rev-vdW-DF2 predicts that WC-type NNb ((0001)-plane biaxial strain: +2.25%) has a calculated band gap E_g of 0.00 eV. In experiments on unstrained NNb (δ, cubic, Fm-3m), the band gap is 0 eV (a metal, no gap).